Simulation summary

1. K2CaHfS4 (P2/m, No. 10): vdW-DF2 computed Eg^dir 1.250 eV
2. ordered LiTa0.5Nb2.5O8 (P1, No. 1): PBEsol computed Eg^dir 3.050 eV
3. Ge5Si7 (P3m1, No. 156): r2SCAN computed Eg^dir 1.194 eV
4. RbLiMgCl4 (I4mm, No. 107): rSCAN computed Eg^dir 5.309 eV